Computed values

PET-OMATPES, in a cluster expansion on structures that the potential relaxed and DFT didn't gives half-Heusler zirconium nickel tin (pair: Sn Zr) a cluster-expansion antisite content at 1000 K based on a machine-learning force field of 0.0 % and an E_ord (MLIP-CE) of 454 meV/atom.